Calculated properties

We ran DFT (PBE) on the (100) surface of FeNiTlS2 (I-4m2) (5.5 Å film) (remark: not the ground state) and found that its electron work function is 4.30 eV.
When the (100) MgCuSe₂ surface (Pmn2₁, orthorhombic) (4.0 Å film) is calculated with DFT (PBEsol), the electron work function is 5.54 eV.
When a sheet of Ta2CS2 is calculated with rev-vdW-DF2, the electron work function is 5.69 eV.
We ran RPBE on the (001) surface of TiGeSi (C2/c) (4.4 Å film) and found that its electron work function is 3.70 eV.
When the (110) CsCl-type HfCo surface (6.6 Å film) is calculated with DFT (PBEsol), the electron work function is 4.07 eV.
We ran DFT (PBEsol) on the (101̄0) LuS surface (P6₃/mmc, hexagonal) (12.5 Å film) and found that its electron work function is 3.71 eV.
We ran DFT-LDA on the (100) GaAl surface (C2/m, monoclinic) (18.9 Å film) and found that its electron work function is 4.32 eV.
When a (111) film of Ag (about 12 Å thick, with Cu for the outermost Ag) is calculated with DFT (r2SCAN) (remark: doubtful), the electron work function is 4.44 eV.